First-principles data

According to HISS, the H interstitial near the interfaces of a Hf0.5Zr0.5O2/SiO2/Si(001) gate stack (2.1 Å into the amorphous SiO2 from interface 2, the first interface of SiO2 with Hf0.5Zr0.5O2, bonded to 1 O at charge +1, bonded to 1 Hf at charge -1, Fermi level at the VBM of Si, against H2 molecules) (remark: one site in one model; not checked against measurements) has a ΔEf, charge state -1 of 0.81 eV. According to ωB97M-V/SMD//B3LYP-D4, TS1 in water for F⁻ breaking the Si-N bond of the silicon nitride model cluster SiF3-N(SiH3)2 (1 further explicit water, etchant at 1 mol/L, associative path; at this point: Si-F forms) has a WBI of the Si–N bond to the leaving group of 0.79, an IAO partial charge of the central Si of 2.05 e, a leaving N atom charge (IAO) of -1.36 e and a WBI(Si–F, forming) of 0.08.